Calculations on the decomposition of surface-bound HCHO to surface-bound HCO and H on Ru(0001) with 2.0 coadsorbed CH2CHCHCH2 per nm² (1.02 nm² cell) with harmonic transition-state theory on optB88-vdW//rev-vdW-DF2 (remark: the same calculation in rev-vdW-DF2 missed its lab check on clean surfaces' barriers) yield a 200 °C forward rate constant, log10(k/s⁻¹) of 11.2, a 300 °C forward rate constant, log10(k/s⁻¹) of 11.5 and a 400 °C forward rate constant, log10(k/s⁻¹) of 11.8.
With HSE06, we obtain for diffusion of interstitial Br in rhombohedral lanthanum aluminum oxide (No. 167) (path: the lowest for long-range travel, charge -1) (remark: rough, as the host's stress is far from linear; a rival form or path lies close; an unconfirmed saddle; not checked against measurements) a migration volume (positive if pressure raises the barrier) of 0.8 Å³, a dE_m/dε for in-plane biaxial strain, (001) plane (ε > 0 in tension) of 7 meV/%, a minimum strain derivative of the migration barrier over orientations, uniaxial stress along [100] (tensile strain positive) of -57 meV/% and a (∂Em/∂ε)_max over orientations, uniaxial stress along [100], tension positive of 37 meV/%.
With B2GP-PLYP-D3(BJ)//ωB97X-D3(BJ), we obtain for the gas-phase dissociative electron attachment e⁻ + Pd(OH)(hfac) → Pd(hfac)⁻ + OH (hfac: hexafluoroacetylacetonato) (remark: not checked against measurements) an Eth (thermochemical, 0 K) of 0.37 eV.
Calculations on an O atom (bonded to 4 Ga; to 3 Ga without the defect; 3.07 Å from the defect) at an O vacancy (charge 0; the missing O was bonded to 3 Ga and 1 Zn; nearest metals Ga at 1.6 Å, Ga at 1.8 Å, Ga at 2.1 Å, Zn at 2.7 Å and Ga at 3.5 Å) in Ga-Zn-O in the amorphous phase (Ga:Zn at. ratio 5:1) with r2SCAN (remark: not checked against measurements; a learned potential made the glass; with the core hole its sign may differ) yield an initial-state ΔBE(O 1s) vs. the O mean in the defect-free film of -0.34 eV and an initial-state chemical shift of the O 1s XPS binding energy from the same atom's defect-free value of 0.00 eV.
Calculations on interstitial He in NiSi2 (Fm-3m) (most stable site, He next to 8 Si and 6 Ni) with r2SCAN yield a net Bader charge of helium of -0.11 e and a He Bader volume of 4.2 Å³.
With LC-ωPBE-D3(BJ)/SMD//B3LYP-D4 with no outer waters, we obtain for the aqueous conversion of [GaF3(OH)(H2O)]⁻ (trigonal bipyramidal, singlet) to [GaF3(OH)(H2O)2]⁻ (octahedral, singlet) (balanced by liquid water) (remark: not checked against measurements) a ΔG° at 25 °C of 29.3 kJ/mol.
With r2SCAN, we obtain for a Cu–Sc defect pair (Cu_i–Sc_Hf) in m-hafnium dioxide (charge -2) (remark: such values missed their lab check) an O 1s binding energy shift relative to defect-free bulk in the initial-state approximation (single atom 3.1 Å from the defect centre) of -0.41 eV, an O 1s BE shift vs. the defect-free crystal in the initial-state approximation (single atom 3.2 Å from the defect centre, 3rd highest in value of 3 environments at this distance) of -0.46 eV, an initial-state O 1s core-level shift (ΔBE) from pristine bulk for one atom in the shell 3.2 Å from the defect center, ranked 2nd of the shell's 3 site classes by decreasing value of -0.38 eV, an initial-state O 1s ΔBE referenced to the defect-free host (1 atom, distance to defect center 3.2 Å, algebraic maximum over 3 nonequivalent sites at that distance) of -0.30 eV, an O 1s binding energy shift relative to defect-free bulk in the initial-state approximation (single atom 3.6 Å from the defect centre) of -0.48 eV and an O 1s binding energy shift relative to defect-free bulk in the initial-state approximation (single atom 4.1 Å from the defect centre) of -0.65 eV.
With rev-vdW-DF2, we obtain for H2O2 on Cl-precovered Mo(110) (8.9 Cl/nm²) (1.12 nm² cell) (remark: an adsorbed state may be short-lived; only a state on top of the layer, and a chemisorbed one may have been missed) a Bader net charge Q_ads of -0.02 e, a Δφ on adsorption of 0.16 eV and a wavenumber of the stiffest harmonic adsorbate mode of 3599 1/cm.
Calculations on La on Hf's site next to interstitial H in HfZrO4 (Pc) (polar orthorhombic phase, Hf and Zr in alternate (001) planes, charge -1, spin 1/2, about C1 symmetry, nucleus: Hf with 7 O at 2.07 to 2.20 Å, 3.39 Å from the atom with the most spin) with HSE06 (remark: this charge is never the stable one) yield a Voronoi spin population of the atom of 0.043 electrons, a p-orbital spin population in the atom's PAW sphere of 0.001 electrons and a d-orbital spin population in the atom's PAW sphere of 0.037 electrons.
Calculations on a surface O atom (bonded to In, and to Ta of the adsorbate; 0.3 Å above the adsorbate-free surface's top heavy atom) beside the adsorbed product of the step O-H* + Ta(NMe2)5 → O-Ta(NMe2)4* + HNMe2 on hydroxylated bixbyite In2O3(111) surface with 3.4 bridging OH groups per nm² (coverage 0.56 per nm²) with PBEsol ΔSCF on r2SCAN+rVV10 geometries (remark: its lab check passed, but had no case like this; the product may have lower forms) yield an O 1s binding energy (referenced to the vacuum level of the adsorbate-free surface, calibrated to one measured line) of 534.56 eV and a XPS chemical shift of O 1s from the substrate component of 0.50 eV.
With a mean-field microkinetic model on rev-vdW-DF2 (worse than guessing on published processes), we obtain for thermal ALD of CuAl on Al/Cu-terminated η2-CuAl(001) (axes b < c < a) from Cu(hfac)(vtms), then Al(N(CH3)2)3, then H2 (doses: 10 Pa for 2 s then 100 Pa for 10 s then 100 Pa for 10 s, with 5 s purges, hfac: hexafluoroacetylacetonate, vtms: vinyltrimethylsilane, SiC5H12) (remark: this model missed its lab check; the precursor already loosens a ligand as it lands; the model has no sink for the precursor's carbon, so any that stays limits growth; saturation is unsure, as dense layers rebuild the surface; the cycles deposit an excess of the co-reactant's metal, with solid Al2O3 favoured; the co-reactant alone keeps depositing its own metal; not yet steady) a net growth per cycle (GPC) of Al at 400 °C of 1.3 atoms/nm² and a net growth per cycle (GPC) of Cu at 400 °C of 0.025 atoms/nm².
Calculations on a Ga atom (bonded to 5 O; 3.56 Å from the defect) at interstitial H (charge -1; as H on metal; nearest metals Zn at 1.7 Å, Ga at 1.7 Å, Zn at 2.6 Å, Ga at 3.2 Å and In at 3.3 Å) in amorphous In-Ga-Zn-O (In:Ga:Zn = 1:1:2) with HSE06 on r2SCAN geometries (remark: such values missed their lab check; a learned potential made the glass; usually not the lowest form at this charge; includes a lasting rearrangement of the glass) yield a gallium-71 quadrupolar coupling C_Q of -3.9 MHz.
Calculations on zinc blende Al0.75Sc0.25N:As with As on 2.08% of anion sites (stress-free, one quasi-random Al36Sc12N47As cell) with PBEsol (remark: not checked against measurements) yield an a-axis lattice constant of 4.518 Å.
With optB88-vdW//rev-vdW-DF2, we obtain for the reaction H2* → 2 H* on Si-precovered (11.8 nm⁻²), Si-terminated TaSi2(10-12) (1.53 nm² cell) (remark: not checked against measurements) a reaction energy with each species adsorbed separately of -1.11 eV.
With r2SCAN on r2SCAN+rVV10 geometries, we obtain for a C atom (in C8H24N4Ta; bonded to 3 H and N; one of 8 alike) of the adsorbed product of the step O-H* + Ta(NMe2)5 → O-Ta(NMe2)4* + HNMe2 on hydroxylated hexagonal La2O3(0001) (10.0 OH/nm²) (coverage 0.83 per nm²) (remark: one of several forms of this termination; the surface is metastable, as it has a lower form; the product may have lower forms; a little less sure, as it converged slowly) a net Bader charge of the core-ionized carbon atom, core-hole charge included of -0.74 e and a number of electrons gained by the adsorbate on core-hole formation from Bader analysis, which overestimates the charge transfer of 0.17.
Calculations on the reaction O-SnCl3* + H2O → O-SnCl2(OH)* + HCl (co-reactant's ligand exchange; following O-H* + SnCl4 → O-SnCl3* + HCl; the grafted Sn is bonded to one O of the surface) on α-cristobalite SiO2(101) with 4.9 single silanols per nm² (1.63 nm² cell) with HSE06-D3(BJ)//r2SCAN+rVV10 (remark: r2SCAN+rVV10 missed its lab check on barriers) yield a reaction barrier with respect to the adsorbed initial state of 1.01 eV, a transition-state energy relative to the separated reactants of -0.03 eV, an activation barrier for the reverse reaction, starting from the adsorbed products of 0.11 eV and an overall barrier Eb (biggest climb from any state to a downstream state, up to and including desorption) of 1.40 eV.